Calculated properties

| formula | symmetry | experiment | theory | remark | maximum zone-center phonon frequency (no LO-TO splitting) [1/cm] |
|---|---|---|---|---|---|
| Cu3(PO4)2 | P-1, No. 2 | - | DFT (r2SCAN) | without LO-TO splitting | 1098 |
| monoclinic FeNbO4 | P2/c, No. 13 | highest zone-centre phonon = 818 cm⁻¹ (monoclinic, Ag, highest Raman-active mode, Raman spectroscopy) | r²SCAN+U | without LO-TO splitting | 807 |